MACE-MPA-0 (machine-learned potential) run on Sr₄BiMoH₄ in Cmmm (remark: doubtful: the cell and its end members may not have kept one structure) finished: mixing enthalpy with respect to I4/mmm Sr₂BiH₂ and I4/mmm Sr₂MoH₂ = -8.423 meV per atom